Computed values

Compound; Space group; System; Theory; Remark; Result; measured
nickel monosilicide (NiSi); Fm-3m; -; DFT (PBE); -; "total DOS at the Fermi energy 0.598 states/eV per atom; mean magnitude of the group velocity on the Fermi surface 7.931 10⁵ m/s"; -
CoNi2Fe; P4/mmm; -; DFT-LDA; -; "total DOS at the Fermi energy 0.926 states/eV per atom; mean magnitude of the group velocity on the Fermi surface 2.895 10⁵ m/s; spin polarization ratio near the Fermi energy -61.59 %; largest atomic spin magnetic moment 2.662 μB"; -
GeInGaSe4; I-4m2; -; DFT (PBEsol); -; total DOS at the Fermi energy 0.350 states/eV per atom; -
NiAs-type PtSn; P63/mmc; +1% uniaxial strain along [11-20]; r2SCAN meta-GGA; -; "total DOS at the Fermi energy 0.358 states/eV per atom; mean magnitude of the group velocity on the Fermi surface 10.12 10⁵ m/s"; -
MnS; P63/mmc; +2.25% shear strain between [1-100] and [0001]; WC; -; "total DOS at the Fermi energy 0.096 states/eV per atom; largest atomic spin magnetic moment 3.674 μB; E_strain 1.115 meV atom⁻¹; shear stress 1.031 GPa"; unstrained MnS (α, Fm-3m): ordered moment 5 μB (for Mn, low temperature, neutron diffraction)
ordered Ti0.5Hf0.5Ge; P-6m2; -; DFT-LDA; -; "total DOS at the Fermi energy 0.787 states/eV per atom; mean magnitude of the group velocity on the Fermi surface 3.918 10⁵ m/s"; -
TiTa; Cmmm; -; DFT (PBE); -; "total DOS at the Fermi energy 1.865 states/eV per atom; mean magnitude of the group velocity on the Fermi surface 3.411 10⁵ m/s"; -
PtPdCo2Si4; Pm; uniaxially strained by -3% along [010], zero transverse strain; DFT (PBE); -; "total DOS at the Fermi energy 0.281 states/eV per atom; E_strain 8.818 meV atom⁻¹; uniaxial stress σ (positive in tension) -6.914 GPa"; -
RuWO5; Amm2; biaxial ε_∥ = -0.75%, (100) plane; r2SCAN meta-GGA; -; total DOS at the Fermi energy 0.235 states/eV per atom; -
ReWS2Se2; P-6m2; -; PBE+D3(BJ); -; total DOS at the Fermi energy 0.406 states/eV per atom; -
ErNbC2; R-3m; -; DFT (PBEsol); -; "total DOS at the Fermi energy 1.761 states/eV per atom; mean magnitude of the group velocity on the Fermi surface 0.957 10⁵ m/s; spin polarization ratio near the Fermi energy -89.14 %; largest atomic spin magnetic moment 2.735 μB"; -
cobalt monosilicide (CoSi); Pmmn; -; DFT (PBEsol); -; "total DOS at the Fermi energy 0.688 states/eV per atom; mean magnitude of the group velocity on the Fermi surface 2.650 10⁵ m/s; spin polarization ratio near the Fermi energy 15.65 %; largest atomic spin magnetic moment 0.371 μB"; -
TaZn2; Fd-3m; -0.5% uniaxial strain along [111]; DFT (PBEsol); -; "total DOS at the Fermi energy 0.363 states/eV per atom; E_strain 0.292 meV atom⁻¹; uniaxial stress σ (positive in tension) -1.305 GPa"; -
ordered Si0.5Sn0.5; Fm-3m; -; revPBE; -; "total DOS at the Fermi energy 0.555 states/eV per atom; mean magnitude of the group velocity on the Fermi surface 12.55 10⁵ m/s; relative energy vs. the Cm polymorph 5.15 meV atom⁻¹"; -
titanium arsenide (TiAs); P63/mmc; -; r2SCAN meta-GGA; -; "total DOS at the Fermi energy 0.667 states/eV per atom; spin polarization ratio near the Fermi energy 8.64 %; largest atomic spin magnetic moment 0.469 μB"; -
NiPdSi2; P21; -; DFT (PBEsol); -; total DOS at the Fermi energy 0.260 states/eV per atom; -
Si7C; P3m1; +1.6% uniaxial strain along [11-20], other dimensions held; DFT (PBE); -; "total DOS at the Fermi energy 0.080 states/eV per atom; E_strain 2.243 meV atom⁻¹; uniaxial stress σ (positive in tension) 2.530 GPa"; -
Pd5PtSn2; Pmm2; at 2.5 GPa; DFT-LDA; -; total DOS at the Fermi energy 0.405 states/eV per atom; -
hcp aluminum; P63/mmc; -; DFT (PBEsol); -; total DOS at the Fermi energy 0.418 states/eV per atom; -
δ′-niobium mononitride; -; biaxial ε_∥ = -2%, (11-20) plane; DFT (PBE); -; "total DOS at the Fermi energy 0.199 states/eV per atom; mean magnitude of the group velocity on the Fermi surface 4.963 10⁵ m/s; E_strain 18.24 meV atom⁻¹; ⟨σ_∥⟩ (tension positive) -13.80 GPa"; -
Nb2S5; Cmmm; -; DFT-LDA; -; total DOS at the Fermi energy 0.629 states/eV per atom; -
ZnSiPBi; R3m; under an applied pressure of 1 GPa; AM05; doubtful: the k-mesh, or the interpolation on it, may be too coarse; "total DOS at the Fermi energy 0.633 states/eV per atom; mean magnitude of the group velocity on the Fermi surface 5.816 10⁵ m/s"; -
La2NiZnS6; R-3; under an applied pressure of 2 GPa; r2SCAN meta-GGA; -; total DOS at the Fermi energy 0.351 states/eV per atom; -
L12 MnNi3; Pm-3m; -; r2SCAN+rVV10; -; "total DOS at the Fermi energy 0.440 states/eV per atom; spin polarization ratio near the Fermi energy -28.58 %; largest atomic spin magnetic moment 3.600 μB"; ordered moment 3.2 μB (for Mn, ordered alloy)
MgPb; R-3m; -; DFT (PBE); -; "total DOS at the Fermi energy 0.315 states/eV per atom; G_VRH 13.76 GPa; E_Hill 36.76 GPa; elastic stiffness coefficient c11 56.49 GPa; elastic stiffness coefficient c12 27.59 GPa; elastic stiffness coefficient c13 28.01 GPa"; -
CaCdO2; P4/mmm; -; r2SCAN meta-GGA; -; total DOS at the Fermi energy 0.076 states/eV per atom; -
GeInSbTe4; -; 2D sheet; DFT (PBEsol); -; total DOS at the Fermi energy 0.306 states/eV per atom; -
MoN; P63/mmc; -; revPBE; -; total DOS at the Fermi energy 0.388 states/eV per atom; -
Au7Ag; Pmmm; +0.75% uniaxial strain along [001]; DFT (PBEsol); -; total DOS at the Fermi energy 0.297 states/eV per atom; -
TaMoS4; P-6m2; under an applied pressure of 0.5 GPa; LDA (VWN); -; total DOS at the Fermi energy 0.418 states/eV per atom; -
SnSSe; P63mc; keeping the WSSe lattice; PBE+D3(BJ); -; total DOS at the Fermi energy 0.537 states/eV per atom; -
CoPtPdZn; Pmm2; biaxially strained by +2% in the (100) plane, cell otherwise fixed; DFT (PBEsol); -; "total DOS at the Fermi energy 0.979 states/eV per atom; mean magnitude of the group velocity on the Fermi surface 2.514 10⁵ m/s; spin polarization ratio near the Fermi energy -72.55 %; largest atomic spin magnetic moment 1.988 μB"; -